Calculated properties

WC-type zirconium monotelluride
functional: r2SCAN+rVV10
density: 7.57 g/cm^3
energy above the convex hull of competing phases: -52 meV atom⁻¹
energy of cohesion: 5.32 eV atom⁻¹
total DOS at the Fermi energy: 0.12 per eV per atom

Ba-Cd compound Ba$_3$Cd (space group P4/mmm, #123)
functional: r2SCAN
density: 4.16 g/cm^3
energy of cohesion: 1.97 eV atom⁻¹

Cs2LiVO4 (space group Cmc21)
functional: r2SCAN
density: 4.26 g/cm^3
energy above the convex hull of competing phases: -28 meV atom⁻¹
energy of cohesion: 4.82 eV atom⁻¹

lithium bismuth chloride (LiBiCl$_4$) (space group P$\bar{1}$, #2)
functional: r2SCAN+rVV10
density: 4.08 g/cm^3
energy above the convex hull of competing phases: 8 meV atom⁻¹
energy of cohesion: 3.08 eV atom⁻¹

zirconium copper silicide (ZrCuSi$_2$) (space group P4/nmm, #129)
functional: r2SCAN+rVV10
density: 5.70 g/cm^3
energy above the convex hull of competing phases: 24 meV atom⁻¹
energy of cohesion: 5.49 eV atom⁻¹
total DOS at the Fermi energy: 0.36 per eV per atom

cesium beryllium vanadium oxide (CsBeVO$_4$) (space group F$\bar{4}$3m, #216)
functional: r2SCAN+rVV10
density: 3.74 g/cm^3
energy above the convex hull of competing phases: 8 meV atom⁻¹
energy of cohesion: 5.72 eV atom⁻¹

zirconium titanium tantalum phosphide (Zr$_2$TiTaP$_2$) (space group Immm, #71)
functional: r2SCAN
density: 7.78 g/cm^3
energy above the convex hull of competing phases: 26 meV atom⁻¹
energy of cohesion: 6.31 eV atom⁻¹
total DOS at the Fermi energy: 0.40 per eV per atom

Cl$_2$PZr$_2$ (space group R$\bar{3}$m, #166)
functional: LDA
density: 4.66 g/cm^3
total DOS at the Fermi energy: 0.26 per eV per atom